[MS0] HfZrS4, sheet: CBM depth below vacuum = 5.11 eV
[N12-SX] LiCNS (Pnma), (0 1 0) surface, 3.6-Å-thick slab: CBM depth below vacuum = 1.38 eV